Calculated properties

aluminium nitride, Si-vacancy pair (Si_Al–V_N), charge 0, atom: Al with 3 N at 1.89 to 1.93 Å, 1.8 Å from the defect by HSE06 ΔSCF on r2SCAN geometries (remark: such values missed their lab check, which had only other elements) → ΔBE(Al 2p) vs. defect-free bulk -0.31 eV
alpha-aluminum(III) oxide, Li dopant on an Al site (Li_Al), charge -2, atom: Al with 6 O at 1.88 to 1.94 Å, 2.7 Å from the defect by HSE06 ΔSCF on r2SCAN geometries (remark: such values missed their lab check, which had only other elements) → ΔBE(Al 2p) vs. defect-free bulk -1.22 eV